Calculated properties

compound, symmetry, system, functional, remark, result
atomic H adsorbed on Ru(10-15) precovered with 2.4 Me-amd per nm², -, "1.69 nm² cell, Me-amd: N,N'-dimethylacetamidinate", r²SCAN+rVV10//rev-vdW-DF2, the same calculation in rev-vdW-DF2 missed its lab check on clean surfaces; the clean surface's cell may differ in width, change in adsorption energy relative to the clean surface (positive = weaker binding) 0.07 eV
wet-etch reaction in which aqueous HF2⁻ breaks the Ge-Ge bond of germanium modeled as a Ge(GeH3)(OH)2-GeH3 cluster, -, "no further explicit waters, etchant at 1 mol/L, associative path", LC-ωPBE-D3(BJ)/SMD//B3LYP-D4, "this method missed its lab check; with so few waters the separated reactants lie too high, so the etchant seems too reactive", "ΔG_RC relative to isolated reactants (T = 25 °C) 9.7 kJ mol⁻¹; ΔG‡(TS1) vs. separated reactants (Ge–F formation, 25 °C) 61.7 kJ mol⁻¹; relative free energy ΔG of the adduct IM1 at 25 °C (separated reactants taken as zero) 33.3 kJ mol⁻¹; G(INT2) − G(separated reactants) at 25 °C (bond broken, new group on the center) 113.4 kJ mol⁻¹; ΔG(separated reactants → TS3) at 25 °C with 2 H transfers in TS3 116.7 kJ mol⁻¹; G(product complex) − G(separated reactants) at 25 °C -11.1 kJ mol⁻¹"
4H-CSi, -, "Cl–O complex (Cl_C–O_i), 4H polytype, charge -1, on the C site with 4 Si at 1.89 Å, atom: Si with 3 C at 1.86 Å, 1 Cl at 2.31 Å and 2 Si at 2.45 to 2.46 Å, 2.3 Å from the defect", r²SCAN ΔSCF, such values missed their lab check; the frozen core may make Si's shifts 10 to 20% too large, Si 2p core-level shift relative to the same site in the perfect crystal -1.57 eV; Si 2p core-level binding energy shift relative to the average over Si sites in the perfect crystal -1.55 eV; initial-state Si 2p binding-energy shift with respect to the corresponding site in the pristine crystal -0.98 eV; screening contribution to the Si 2p binding-energy shift with respect to the corresponding site in the pristine crystal -0.59 eV
supported Pd_3 cluster on θ-TaN(0001) terminated by a complete NH layer at the next N positions, -, "lowest form found, unreacted with the surface", RPBE, the same calculation in r2SCAN+rVV10 missed its lab check; a cluster changed between flat and heaped in this method; an idealized termination; the flat form isn't level, per-atom dissociation energy of the supported cluster into isolated adatoms 0.90 eV; binding energy per atom relative to free atoms (positive = bound) 1.24 eV
cubic diamond (C), -, "Al–H complex (Al_C–H_i), net spin 1 μB at charge -1 and 0 μB at charge -2", HISS, the pair isn't bound at some charges; such values missed their lab check, "Franck–Condon relaxation energy in charge state -1 after a vertical transition from charge state -2 0.22 eV; HR factor, q = -1, starting at the q = -2 geometry 2.7; effective vibrational energy ħΩ of the charge -1 state along the -1/-2 configuration coordinate 84 meV; Franck–Condon relaxation energy in charge state -2 after a vertical transition from charge state -1 0.27 eV; HR factor, q = -2, starting at the q = -1 geometry 3.2; effective vibrational energy ħΩ of the charge -2 state along the -1/-2 configuration coordinate 84 meV"
amorphous SiO2 with 4.1 OH/nm², -, "reaction O-H* + O-SiMe2Cl* → (O)2SiMe2* + HCl (later ligand exchange; following O-H* + SiMe2Cl2 → O-SiMe2Cl* + HCl; the grafted Si is bonded to one O of the surface), 1.45 nm² cell", rev-vdW-DF2//r²SCAN+rVV10, r2SCAN+rVV10 missed its lab check on barriers; one patch of a glass that a learned potential made, forward activation energy 1.25 eV; activation energy of the reverse reaction starting from the adsorbed products 0.99 eV
amorphous In-Zn-O with In:Zn = 1:5, -, "Zn atom (with a share of the trapped electrons; neighbours O at 1.90, 2.10 and 2.14 Å; nearest metal Zn at 2.44 Å; 2.01 Å from the defect) at an O vacancy (charge 0; the missing O was bonded to 1 In and 3 Zn; nearest metals Zn at 1.5 Å, Zn at 2.0 Å, Zn at 2.4 Å, In at 2.5 Å and Zn at 3.1 Å)", DFT-r2SCAN, not checked against measurements; a learned potential made the glass; with the core hole its sign may differ, "Zn 1s XPS binding energy shift (initial-state approximation) referenced to the mean of all Zn sites in the defect-free film 0.73 eV; ΔE_B(Zn 1s, initial state) with respect to the same site in the defect-free cell 0.58 eV"
TiF4 adsorbed on Si-terminated C54-TiSi2(111) precovered with 17.6 H per nm², -, 1.36 nm² cell, r²SCAN+rVV10//rev-vdW-DF2, the same calculation in rev-vdW-DF2 missed its lab check on clean surfaces; the surface itself rearranges; the layer has a lower arrangement that the search missed; the search may have missed a lower arrangement of the layer; may include a further rebuilding of the surface, E_ads (negative if bound) -0.31 eV; change in adsorption energy relative to the clean surface (positive = weaker binding) -0.02 eV
amorphous Ga-Zn-O with Ga:Zn = 1:5, -, "O atom (bonded to 1 Ga and 3 Zn; 2.97 Å from the defect) at interstitial H (charge -1; as H on metal; nearest metals Zn at 1.6 Å, Zn at 1.7 Å, Zn at 2.4 Å, Zn at 2.4 Å and Zn at 3.0 Å)", DFT-r2SCAN, such values missed their lab check; a learned potential made the glass; usually not the lowest form at this charge, ¹⁷O quadrupole coupling constant (C_Q) -2.62 MHz; η (EFG) 0.18
wurtzite AlN, P63mc, "Hf on Al's site next to Hf on Al's site, charge 0, spin 1, about Cs symmetry, nucleus: Al with 4 N at 1.80 to 1.90 Å, 3.28 Å from the atom with the most spin", DFT-HSE06, the ground state is unsure; the isotropic part lacks core polarization, smallest-magnitude principal value of the ²⁷Al hyperfine tensor 33.6 MHz; ²⁷Al principal hyperfine constant A_ii (middle in magnitude) 34.1 MHz; principal ²⁷Al hyperfine coupling of largest magnitude 39.9 MHz
β-Si3N4(0001) with 6.0 NH2 and 6.0 NH per nm², -, "band of the rock of NH2 bonded to Si (one mode per cell) at the reacting site after the step N-HfCl3* + N2H4 → N-HfCl2(NHNH2)* + HCl (earlier: HfCl4 binds at N-H and loses Cl as HCl), 1.5 nm² cell", r²SCAN+rVV10, "the product may have lower forms; less sure, as it couples to atoms that were held", share of the assigned vibration in the band 60 %
Ir, Fm-3m, "brittle cleavage along a (111) sheet of V solutes occupying Ir lattice sites, 3.91 V per nm² or 1 per 4 primitive cells of the plane, neutral cell, cut between atomic planes 2.22 Å apart", DFT-r2SCAN, -, rigid decohesion energy at an opening of 0.25 Å 0.580 J/m^2; rigid decohesion energy at an opening of 0.45 Å 1.415 J/m^2; rigid decohesion energy at an opening of 0.65 Å 2.277 J/m^2; rigid decohesion energy at an opening of 0.9 Å 3.205 J/m^2; rigid decohesion energy at an opening of 1.4 Å 4.434 J/m^2; rigid decohesion energy at an opening of 2.2 Å 5.222 J/m^2
zinc-blende AlN co-doped with 8.33% Si on the cation sublattice and 8.33% C on the anion sublattice, -, "stress-free, one quasi-random Al44Si4C4N44 cell", HSE06 on r²SCAN+rVV10 geometries, not checked against measurements, energy relative to the wurtzite phase 39.0 meV per formula unit
Al on the Ni site at the Pnma NiSi(010)/Ta-terminated WC-type TaN(0001) coincidence interface, -, "one solute atom per 1.42 nm², matched at 5:19 surface cells, rotated by 7.4°, TaN strained by 3.5% and -3%", DFT-PBEsol, "not checked against measurements; an idealized interface, with no sites tried inside the TaN", min E_seg vs. substitutional solute in bulk NiSi (E_seg < 0: segregation favored) -1.83 eV
amorphous Ga-Zn oxide (Ga:Zn = 1:1), -, "O atom (of a hydroxyl; neighbours Zn at 1.96 Å (which has 4 O), Zn at 2.04 Å (4 O), Zn at 2.12 Å (4 O); H at 0.979 Å; 0.98 Å from the defect) at interstitial H (charge +1; as a hydroxyl; nearest metals Zn at 2.4 Å, Zn at 2.4 Å, Zn at 2.6 Å, Ga at 2.7 Å and Zn at 2.7 Å)", LAK with a full core hole on r²SCAN geometries, such values missed their lab check; a learned potential made the glass; includes a lasting rearrangement of the glass, O K-edge XAS onset shift vs. the same atom in the defect-free structure 1.74 eV; shift in the center of gravity of the O K-edge absorption relative to the same atom without the defect 1.20 eV
polar Pca2₁ Hf0.5Zr0.5O2 with cation-site fractions of 6.25% Ga and 6.25% P, -, "stress-free, one quasi-random Hf14Zr14Ga2P2O64 cell, single domain, axis 1 the long one and 3 along the polarization as counted from fluorite", DFT-PBEsol, not checked against measurements, elastic tensor component C44 71 GPa; elastic tensor component C55 66 GPa; elastic tensor component C66 81 GPa